Within DFT-r2SCAN, Sc$_{7}$Ta$_{2}$N$_{7}$ (space group P4/nmm) is found to have an E$_{form}$ of -1.87 eV per atom.

Ti3VC3N (space group R3m) was studied in DFT-r2SCAN, where its E$_{form}$ equals -1.14 eV per atom.

Within DFT-r2SCAN, elemental rhodium (Rh) (space group Cm) is found to have an E$_{form}$ of 0.08 eV per atom.

silicon ditelluride (SiTe$_{2}$) (space group P6$_{3}$mc) was studied in r²SCAN+D4, where its E$_{form}$ equals 0.04 eV per atom.

La$_{6}$Rh$_{5}$ (space group P$\bar{3}$1c) was studied in DFT-r2SCAN, where its E$_{form}$ equals -0.75 eV per atom.

Cu$_{12}$AsSe$_{3}$S$_{2}$ (space group P$\bar{1}$) was studied in DFT-PBEsol, where its E$_{form}$ equals -0.07 eV per atom.

MgBe4N3 (space group P-3m1) was studied in DFT-r2SCAN, where its E$_{form}$ equals -0.96 eV per atom.

cadmium germanium nitride (CdGeN$_{2}$) (space group I$\bar{4}$2d) was studied in DFT-HSE06, where its E$_{form}$ equals 0.02 eV per atom.

CsNaSr$_{6}$Nb$_{16}$O$_{32}$ (space group Pm) (spin polarization neglected) was studied in DFT-r2SCAN, where its E$_{form}$ equals -2.80 eV per atom.

Within DFT-r2SCAN, NiPt$_{2}$B (space group Pnma) is found to have an E$_{form}$ of -0.17 eV per atom.

Experimentally, WO3 (P21/c) has a formation enthalpy of -201.45 kcal/mol, or -2.1839 eV/atom (298 K, yellow form). Within DFT-r2SCAN, WO3 (space group P6) is found to have an E$_{form}$ of -2.30 eV per atom.

Within r²SCAN+rVV10, InMoO$_{2}$ (space group P2$_{1}$/m) is found to have an E$_{form}$ of -1.59 eV per atom.

Within BEEF-vdW, Pt3InSn5 (space group Imm2) is found to have an E$_{form}$ of -0.42 eV per atom.

La6Ni10Br (space group Cmmm) was studied in DFT-r2SCAN, where its E$_{form}$ equals -0.39 eV per atom.

AgHfF$_{7}$ (space group P2$_{1}$) was studied in r²SCAN+rVV10, where its E$_{form}$ equals -2.71 eV per atom.

Within DFT-r2SCAN, Ag$_{2}$Al$_{6}$AsP$_{3}$S$_{4}$ (space group Pmc2$_{1}$) is found to have an E$_{form}$ of -0.80 eV per atom.

Within r²SCAN+rVV10, Ga$_{8}$Se$_{9}$ (space group P3m1) is found to have an E$_{form}$ of -0.65 eV per atom.

Within DFT-r2SCAN, Hf$_{6}$SbN$_{2}$ (space group C222$_{1}$) is found to have an E$_{form}$ of -1.06 eV per atom.

Ga$_{2}$SeS (space group P6$_{3}$mc) was studied in HSE06+D3, where its E$_{form}$ equals -0.71 eV per atom.

Within DFT-r2SCAN, CaIrIn$_{4}$ (space group Pmma) is found to have an E$_{form}$ of -0.47 eV per atom.

Within DFT-r2SCAN, NbRu (space group P4/mmm) is found to have an E$_{form}$ of -0.23 eV per atom.

HfZrSe$_{4}$ (space group P2/m) was studied in r²SCAN+rVV10, where its E$_{form}$ equals -1.56 eV per atom.

Within r²SCAN+rVV10, Rb$_{6}$CuZnNb$_{3}$Te$_{12}$ (space group P$\bar{1}$) is found to have an E$_{form}$ of -0.79 eV per atom.

D019 WIr3 (space group P63/mmc) was studied in r²SCAN+rVV10, where its E$_{form}$ equals -0.37 eV per atom.